First-principles data

* IrCo2Ni2Si10 in R3m, no. 160: MACE-MPA-0 (machine-learned potential) heat of formation -0.44 eV atom⁻¹
* Ti5Cr3C2N2 in C2, no. 5: DFT (PBEsol) heat of formation -0.77 eV atom⁻¹
* CdGe2ZnO4 in Imm2, no. 44: rev-vdW-DF2 heat of formation -1.11 eV atom⁻¹
* PdRu6 in R-3m, no. 166: SG4 heat of formation 0.12 eV atom⁻¹
* Zr2AuZn3 in R-3m: DFT (PBEsol) heat of formation -0.36 eV atom⁻¹
* PbCa3O4 in Pm-3m, no. 221: SevenNet-l3i5 (machine-learned potential) heat of formation -2.39 eV atom⁻¹
* MoRuCoSi3 in Pmm2: PET-OMat-S (machine-learned potential) heat of formation -0.28 eV atom⁻¹
* Y2Ag2HfZrS8 in C2/m, no. 12: SCAN+rVV10 heat of formation -1.71 eV atom⁻¹
* CsVCl6 in C2/m, no. 12: DFT (r2SCAN) heat of formation -1.50 eV atom⁻¹
* CaIrO3-type MgGeO3: RPA@r2SCAN heat of formation -2.28 eV atom⁻¹ [experiment: MgGeO3 (phase not stated): formation enthalpy = -1208.3 kJ/mol (298 K)]
* Rb6Fe2O5 in Cm, no. 8: DFT (PBEsol) heat of formation -1.24 eV atom⁻¹
* Pt10CoNi in P2/m, no. 10: DFT (PBEsol) (remark: not the ground state) heat of formation 0.04 eV atom⁻¹
* LaPdPtGe2 in I-4m2: AM05 heat of formation -0.89 eV atom⁻¹
* Cu2CdSnSe4 in Pmm2, no. 25: DFT (PBEsol) heat of formation -0.31 eV atom⁻¹
* C6H8N2O2 in P21/c: r2SCAN+D4 heat of formation -0.14 eV atom⁻¹
* VSn in P213: DFT (LDA) heat of formation 0.08 eV atom⁻¹
* Ag8Ga in I4/mmm, no. 139: DFT (r2SCAN) heat of formation 0.01 eV atom⁻¹
* SrSc2InGe in I4mm, no. 107: DFT (r2SCAN) heat of formation -0.53 eV atom⁻¹
* UGeS in I4/mmm, no. 139: DFT (LDA) heat of formation -1.02 eV atom⁻¹
* TiMoAuAl5 in Pmm2: DFT (r2SCAN) heat of formation -0.39 eV atom⁻¹
* YMnC in P42/mmc, no. 131: hybrid DFT (HSE06) (remark: not the ground state; doubtful) heat of formation -0.18 eV atom⁻¹
* ZnGa2S4 in P-3m1, no. 164: vdW-DF (remark: doubtful: it includes the strain energy of another functional's geometry) heat of formation -0.71 eV atom⁻¹
* Ti3C in Cmcm, no. 63: optB86b-vdW (remark: doubtful: it includes the strain energy of another functional's geometry) heat of formation -0.41 eV atom⁻¹
* Ti4Al3 in P6/mmm, no. 191: DFT (r2SCAN) heat of formation -0.41 eV atom⁻¹
* BaSrPt2Zn3 in Cm, no. 8: hybrid DFT (HSE06) (remark: doubtful: it includes the strain energy of another functional's geometry) heat of formation -0.65 eV atom⁻¹
* Al7N3P3As in Imm2, no. 44: DFT (PBEsol) heat of formation -0.71 eV atom⁻¹
* LaZnAl2Ga in I4mm, no. 107: r2SCAN+D3(BJ) (remark: doubtful: it includes the strain energy of another functional's geometry) heat of formation -0.56 eV atom⁻¹
* Y2FePt3Si4 in P-4m2, no. 115: DFT (PBEsol) heat of formation -1.06 eV atom⁻¹
* Pb3SrTa2S9 in P-3m1: MS0 (remark: doubtful: it includes the strain energy of another functional's geometry) heat of formation -0.74 eV atom⁻¹
* BaNb2O6 in Pbcn: DFT (PBEsol) heat of formation -2.95 eV atom⁻¹
* Ti3CrC4 in R-3m, no. 166: DFT (PBEsol) heat of formation -0.68 eV atom⁻¹
* AgCu in P4/mmm, no. 123: RPA@r2SCAN (remark: doubtful: it includes the strain energy of another functional's geometry) heat of formation 0.10 eV atom⁻¹